Simulation summary

| compound | space group | case | theory | remark | result |
|---|---|---|---|---|---|
| WSi2 | I4/mmm | F migration by the interstitial mechanism, in the fastest direction, within the (001) plane, under 1 bar of F2, as if the solution stayed dilute and no compound formed | r2SCAN+rVV10 + harmonic transition-state theory on rescaled r2SCAN geometries and vibrations | not checked against measurements | log10 of the permeability in atoms/(m s) (100 °C) -25.8; log10 of the permeability in atoms/(m s) (400 °C) -6.3; log10 of the permeability in atoms/(m s) (800 °C) 2.9 |
| α-cristobalite SiO2(101) surface with 4.9 single silanol groups per nm² | - | C atom (in a molecule with no bond to the surface; bonded to N and 3 C) of intact adsorbed tBuNHNH2, adsorbate coverage of 0.61 per nm² | HSE06 ΔSCF on r2SCAN+rVV10 geometries | its lab check passed, but had no case like this | core-level C 1s binding energy (from the vacuum level of the adsorbate-free surface, calibrated to one measured line) 292.12 eV |
| wurtzite ZnO | P63mc | Cr on Zn's site, charge +1, spin 3/2, about Cs symmetry, nucleus: Zn with 4 O at 1.96 to 2.04 Å, 3.28 Å from the atom with the most spin, mean of 3 alike | DD-PBE0 on HSE06 geometries | - | quadrupole coupling eQVzz/h of ⁶⁷Zn 11.0 MHz; net spin on the atom (in its Voronoi cell) 0.003 electrons |
| diffusive transport of carbon along the Σ5[001](210) symmetric tilt GB in tungsten (bcc) | - | - | RPBE | the same calculation in r2SCAN missed its lab check; may depend on the cell's width | activation energy including any defect formation (along [001]) 1.06 eV; activation energy in the easiest direction minus the bulk's -0.42 eV; activation energy in the easiest direction minus the bulk's, plus the segregation energy -3.03 eV |
| hafnium dioxide (HfO2) | Pca2_1 | Al_{Hf}-Si_{Hf} associate, global-minimum configuration found for each charge state | r²SCAN | not checked against measurements | relaxation volume (charge -3, Fermi level at the valence band top) 9.3 Å³; relaxation volume (charge -3, Fermi level at the conduction band bottom) 4.0 Å³; slope of the formation energy with tensile biaxial strain in the (001) plane (charge -3, Fermi level at the valence band top) -279 meV/%; slope of the formation energy with tensile strain under uniaxial stress along [100] (charge -3, Fermi level at the valence band top) -20 meV/% |
| hydroxylated (010) surface of β-Ga2O3 with OH densities of 5.8 nm⁻² (terminal) and 5.8 nm⁻² (bridging) | - | surface O atom (bonded to H and Ga, and to Zr of the adsorbate; 0.2 Å below the adsorbate-free surface's top heavy atom) beside the adsorbed product of the step O-H* + ZrCp(NMe2)3 → O-Zr(C5H5)(NMe2)2* + HNMe2, adsorbate coverage of 0.73 per nm² | r2SCAN on r2SCAN+rVV10 geometries | the product may have lower forms | Bader charge of O (ground state) -1.29 e; Bader charge of O (with the core hole, counting its charge) -0.84 e |
| clean (-111)-oriented monoclinic ZrO2 surface | - | O atom (bonded to Mo) of intact adsorbed MoOCl4, adsorbate coverage of 0.75 per nm² | HSE06 ΔSCF on r2SCAN+rVV10 geometries | its lab check passed, but had no case like this; partly dissociated, with a bond stretched by over 18% | core-level O 1s binding energy (from the vacuum level of the adsorbate-free surface, calibrated to one measured line) 536.79 eV; core-level O 1s binding-energy shift (relative to the substrate's own line) 1.61 eV |
| aqueous conversion of [Y(C6H4O2)2(H2O)4]⁻ (dodecahedral, singlet, ligand bound by 4 phenolic O) to [Y(C6H4O2)2(H2O)3]⁻ (pentagonal bipyramidal, singlet, ligand bound by 4 phenolic O) | - | balanced by liquid water; ligand, in any protonation state: catecholate | ωB97M-V/SMD//B3LYP-D4 with 12 explicit outer waters and a learned potential's vibrations | not checked against measurements; unsure by about 10 kJ/mol | standard Gibbs energy change at 25 °C 8.0 kJ/mol |